First-principles data

compound	space group	case	functional	remark	result
intermetallic CoIn₄	Pm3̄m	-	r2SCAN	-	calculated band gap 0.00 eV
intermetallic Sc₂HfCu₂	P3̄m1	-	PBEsol	-	cell volume per atom 18.8 Å3/atom
CaAuZn2Si	I4mm	-3.6% uniaxial strain along [100], other dimensions held	r2SCAN	-	lowest zone-centre optic mode frequency (negative when imaginary) 89.67 cm^-1
cobalt nickel germanide (Co₂NiGe₂)	R3m	+1.6% [112̄0] uniaxial strain	HSE06	-	cell volume per atom 11.7 Å3/atom
strontium calcium ruthenium phosphide (SrCaRu₂P₂)	Imma	-	r2SCAN	doubtful: the cell and its end members may not have kept one structure	mixing energy relative to SrRuP and CaRuP in the P4/nmm structure -0.014 meV/atom
copper cadmium aluminum sulfide (CuCdAlS₃)	Cm	-	PBEsol	without LO-TO splitting	ω_max(Γ) 462 cm^-1
indium aluminum molybdenum oxide (InAlMo₂O₈)	P3̄m1	(0001) plane strained biaxially by +1%, remaining dimensions unchanged	r2SCAN	-	elastic strain energy 1.990 meV/atom; average in-plane stress (tensile positive) 1.936 GPa
Ca₂HfZrSbP₃	Pm	+0.5% biaxial strain parallel to (001)	r2SCAN	-	lowest zone-centre optic mode frequency (negative when imaginary) 78.34 cm^-1
MgZn3Se4	P3m1	on the lattice of MgZn3S4	r2SCAN	-	mean nearest-neighbour distance 2.350 angstrom; average of the 4 shortest interatomic distances from the Se site 2.364 angstrom
GaBNAs	Pmc2₁	-	r2SCAN+SOC	-	cell volume per atom 12.7 Å3/atom
intermetallic NbAgRu	P6₃/mmc	-	r2SCAN	-	density 10.32 g/cc; mean nearest-neighbour distance 2.655 angstrom; a 4.526 angstrom; lattice parameter c 5.476 angstrom; average of the 11 shortest interatomic distances from the Ru site 2.819 angstrom
Rb₂Li₂SSe	P4mm	-	WC	-	cell volume per atom 24.6 Å3/atom